Simulation summary

Calculations on BaCl4 in P-1 with r2SCAN+rVV10 yield a mean atomic volume of 27.9 A^3/atom.